First-principles data

PBE0-1/3 predicts that Al5In2Sb6As in R3m, no. 160 has a calculated band gap of 1.74 eV.
PET-OMat-S (machine-learned potential) gives Pb3Ge7 in I-4m2, no. 119 an energy of formation of 0.13 eV/atom.
DFT-HSE06 predicts that Hg2Cd2S3Se in Pm, no. 6 (under biaxial strain of -1.5% in the (010) plane) has a volume of 26.2 Å³/atom.
DFT-PBEsol predicts that lapieite (NiCuSbS3) (under biaxial strain of +0.5% in the (001) plane) has a calculated band gap of 0.25 eV.
DFT-r2SCAN gives Sn3ZnBa in I4mm, no. 107 an energy of formation of -0.40 eV/atom.
PET-OMat-S (machine-learned potential) predicts that Mo3GaC2 in P63/mmc (remark: without LO-TO splitting) has a top optical phonon of 603 cm-1.
OFR2 gives AlFe3 in I4/mmm, no. 139 (under biaxial strain of -2% in the (001) plane) a net moment of 1.53 μB/atom. Measurements on unstrained AlFe3 (Fm-3m) find a saturation moment per atom of 1.3 μB.
PET-OMat-S (machine-learned potential) predicts that SnInCo in F-43m, no. 216 has a volume of 19.9 Å³/atom.
mBJ predicts that SnMg2Si2O8 in C2/m, no. 12 has a hole mass (harmonic mean over directions) of 3.517 m_e.
DFT-r2SCAN predicts that CsAgBr2Cl in I4/mmm has a refractive index at 589 nm of 1.003, an extinction coefficient at 589 nm of 1.117, a refractive index at 193 nm of 1.998 and an extinction coefficient at 193 nm of 0.356.
DFT-PBEsol gives Al2In3P5 in R3m, no. 160 an energy of formation of -0.32 eV/atom.
DFT-r2SCAN predicts that Li4BaSb2 in R-3m, no. 166 has a mean electron mass of 0.41 m_e.